Calculated properties

lithium fluoride [Fm-3m, #225]
functional: PET-MAD, harmonic, on a structure that the potential relaxed and DFT didn't
zone-centre transverse optical phonon frequency: 306 cm-1
measured: zone-centre TO phonon 307 cm⁻¹ (cubic)

C15 Fe2Gd
functional: r2SCAN+D3
volume: 16.5 A^3/atom

Heusler SnNbNi2
functional: revPBE
longitudinal velocity of sound: 4.82 km/s
transverse acoustic velocity: 1.96 km/s
T_D: 254 K
measured: Debye temperature 206 K (Heusler)

bunsenite (nickelous oxide)
functional: revPBE+D3
remark: D3 may have made this false
highest Γ-point phonon frequency including LO-TO splitting: 441 cm-1
ω_LO(q → 0): 441 cm-1
measured: zone-centre LO phonon 577 cm⁻¹ (298 K, neutron scattering)